Q: What does r²SCAN give for the (102) surface of MnFe3Al (space group P21/c)?
A: The work function is 4.63 eV.

Task: estimate the r2SCAN+rVV10 result for Bi₂CdHfS₆ (space group Pbcn, no. 60) (non-spin-polarized).
Answer: volume 22.8 Å³ per atom

Q: What does r2SCAN+rVV10 give for ZrSnW₂N₆ (space group P4/mmm, no. 123)?
A: The magnetic moment is 0.00 μB per atom.

Task: estimate the r2SCAN+D4 result for the (21-30) surface of VZn2 (space group P6/mmm).
Answer: work function 4.63 eV

Task: estimate the r²SCAN result for B₂CO (space group Amm2, no. 38).
Answer: volume 7.2 Å³ per atom

Q: What does r²SCAN give for the (10-12) surface of Ru2B3 (space group P63/mmc)?
A: The surface energy is 2.90 J/m².

Task: estimate the r2SCAN+rVV10 result for Ni₂MoSe₅ (space group P3̄, no. 147).
Answer: volume 18.8 Å³ per atom

Task: estimate the r²SCAN result for PtHfIrO₆ (space group P2₁/c, no. 14).
Answer: density 11.08 g/cm³, cohesive energy 5.77 eV/atom and states at Fermi level 0.143 per eV per atom

Task: estimate the r²SCAN result for La₂ScNiPt₂C₄ (space group Pm, no. 6).
Answer: formation energy -0.47 eV per atom

Task: estimate the r²SCAN result for MnCoAl₂ (space group P4₂/mmc, no. 131).
Answer: lead of the best altermagnetic order over the best other -60.7 meV per magnetic atom

Task: estimate the r²SCAN result for dicobalt arsenide (Co₂As) (space group Pnma, no. 62).
Answer: formation energy -0.01 eV per atom
When Co2As (phase not stated) is measured, the formation enthalpy is -39.7 kJ/mol (298.15 K).

Task: estimate the a fit to the RPA's screening (on r2SCAN's bands) result for aluminum orthophosphate (AlPO₄) (space group P4₂/mmc, no. 131).
Answer: inverse range of the screening 1.26 Å⁻¹